Simulation summary

crystal & symmetry & method & energy to give off solid La by the RPA [eV per La atom] \\
\hline
LaRu$_2$Si & Cmcm, #63 & the RPA on a reaction (on r²SCAN's orbitals) & -0.04 \\
LaRuSi$_3$ & I4mm, #107 & the RPA on a reaction (on r²SCAN's orbitals) & 1.71 \\